First-principles data

TlNpWO6 (space group C2/m) by HSE06 -> theoretical direct gap Eg^dir 2.01 eV